DFT results

| Compound | Symmetry | System | Method | Workfunction [eV] |
|---|---|---|---|---|
| Zn$_2$SnSb$_2$ (3 1 0) | C2/m, monoclinic | - | r2SCAN+rVV10 | 4.28 |
| Y7Zn2H10 | I4/mmm | (105) surface | r2SCAN | 3.20 |
| Zr$_4$PtSi$_4$ (3 0 -2) | P2$_1$/c, monoclinic | - | r2SCAN | 3.57 |
| MoMn (3 1 1) | Fd-3m, cubic | - | PBEsol | 4.24 |